We ran r2SCAN meta-GGA on TaRu2Al6 (Fmmm) and found that its formation energy is -0.41 eV/atom. We ran HSE06 hybrid DFT on V2Nb2CN (P3m1) (remark: doubtful: it includes the strain energy of another functional's geometry) and found that its formation energy is -0.77 eV/atom. When ordered YTe0.5S0.5 (R-3m) is calculated with PET-OMat-S (machine-learned potential), the formation energy is -1.69 eV/atom. We ran r2SCAN meta-GGA on Yb3Ag2HgGe3 (Ima2) and found that its formation energy is -0.57 eV/atom. When ordered PbHgS0.5Se1.5 (P3m1) is calculated with r2SCAN meta-GGA, the formation energy is -0.31 eV/atom. We ran r2SCAN meta-GGA on Co5Ni3 (Cmmm) and found that its formation energy is -0.02 eV/atom. We ran HSE06 hybrid DFT on Co3RuNi4Si4 (Cm) (remark: doubtful: it includes the strain energy of another functional's geometry) and found that its formation energy is -0.53 eV/atom. We ran DFT (PBEsol) on ordered Mg0.25Cd0.75Se0.25S0.25Te0.5 (Cm) and found that its formation energy is -0.63 eV/atom. We ran MACE-MPA-0 (machine-learned potential) on Y3P2 (R-3m) and found that its formation energy is -1.28 eV/atom. When Ce2CuAgO2S2 (P21/m) is calculated with r2SCAN meta-GGA (remark: doubtful: it includes the strain energy of another functional's geometry), the formation energy is -2.15 eV/atom. When Sc4AsO4 (I4/m) is calculated with DFT (PBEsol), the formation energy is -2.87 eV/atom. We ran PET-OMat-S (machine-learned potential) on Ni9AlSn2 (I4/mmm) (ordered, space group I4/mmm, 67% unlike pairs) and found that its formation energy is -0.25 eV/atom. We ran HSE06 hybrid DFT on Cs2SF2Br4 (I4/mmm) and found that its formation energy is -1.29 eV/atom. We ran HSE06 hybrid DFT on Nb6AlIn (Pm-3) and found that its formation energy is -0.15 eV/atom. When YTi2Co3 (P4/mmm) is calculated with DFT-LDA (remark: doubtful: it includes the strain energy of another functional's geometry), the formation energy is -0.37 eV/atom. When Zr10CrW (P-1) is calculated with HSE06 hybrid DFT (remark: doubtful: it includes the strain energy of another functional's geometry), the formation energy is 0.21 eV/atom. We ran HSE06 hybrid DFT on K2NaTa3O9 (P-3m1) and found that its formation energy is -2.76 eV/atom. When TaCoGe2 (P4/nmm) is calculated with r2SCAN meta-GGA, the formation energy is -0.17 eV/atom. We ran DFT-LDA on ordered Co2Ge0.5Si0.5 (P4/mmm) (remark: doubtful: it includes the strain energy of another functional's geometry) and found that its formation energy is -0.12 eV/atom. We ran DFT (PBEsol) on YWN3 (P21/m) and found that its formation energy is -1.11 eV/atom. When RbKNaCuF6 (F-43m) is calculated with r2SCAN meta-GGA, the formation energy is -2.61 eV/atom. We ran DFT-LDA on quaternary Heusler CrFeCoGe and found that its formation energy is -0.12 eV/atom. When Ca2In (Pnma) is calculated with DFT (PBEsol), the formation energy is -0.40 eV/atom. We ran DFT (PBEsol) on Cu2MnSiSe4 (I-42m) and found that its formation energy is -0.29 eV/atom.